DFT results

Sr2AlNbO6 (Fm-3m), S substituting for O, 1 in 24 by HSE06 => computed width of the largest electronic gap close to EF 3.998 eV, computed HOMO-LUMO gap 3.998 eV
(11-20) RhPt2Ga2 surface (P-3m1), 8.2 Å film by r²SCAN+SOC => surface formation energy 1.62 J m-2
TlPtAsO6 (P312) by PBEsol => elastic stiffness coefficient c33 155.2 GPa, elastic stiffness coefficient c44 45.88 GPa, Poisson's ratio (Hill) 0.320, polycrystalline longitudinal sound velocity 5.028 km/s, polycrystalline transverse sound velocity 2.589 km/s, ΘD (elastic) 378.9 K
(110) ordered ZrIn0.5Al0.5 surface (P4/mmm), 4.3 Å film by HSE06 (remark: doubtful: it includes the strain energy of another functional's geometry) => surface formation energy 1.54 J m-2
HfZrMoRh (P4mm), point defect Mo(Rh)×, 32-atom cell by r2SCAN => mean outward relaxation of the nearest neighbours around the defect 0.006 Å, largest atomic shift in the host crystal 0.026 Å
(110) Y5Pd4Ga surface (P4/mmm), 7.4 Å film by HSE06 (remark: doubtful: it includes the strain energy of another functional's geometry) => surface formation energy 1.12 J m-2
VCo3 (Pm-3m), Nb substituting for Co, 1 in 24 by PBEsol => substitution energy E_sub 1.21 eV
(001) NaRhF6 surface (Fm-3m), 4.2 Å film by LDA => total magnetic moment per atom 0.25 μ_B/atom
Ag2Cr2SiS6 (C2/m), I substituting for S (3-fold site), 1 in 18 by r2SCAN (remark: not the ground state) => cell spin magnetic moment 17 μB, largest on-site spin moment 2.771 μB
RhPt2 (I4/mmm) by r2SCAN => cell length a 2.754 Å, c 11.68 Å
LaYGaAl (F-43m), point defect Zn(Al), 1 in 16 by MACE-MPA-0 (machine-learned potential) => substitution energy E_sub 0.05 eV
C16N8H48Br3Cl (P1) by PBEsol => heat of formation -0.31 eV/atom
Mo3S2Se4, neutral Se vacancy (site 1 of 4) in a sheet, 27-atom cell by r2SCAN (remark: doubtful) => ionization potential (IP) 5.50 eV
Mg3Zn8Al (R3m), point defect Ca(Mg) (next to 1 Al, 3 Mg and 12 Zn), 16.7% Ca by HSE03 => electronic density of states near the Fermi level (within about 0.4 eV) 0.301 states/eV per atom
TiV2 (Fd-3m), neutral Ti vacancy, 24-atom cell, Ti-rich by r²SCAN+rVV10 (remark: doubtful: it includes the strain energy of another functional's geometry) => energy of formation 3.15 eV
RuIr4Co3 (P4/mmm) by PBEsol => volume 12.6 Å3/atom